Simulation summary

We ran PBEsol on ScAl3O6 [Pm] and found that its electron band mass is 0.51 mₑ.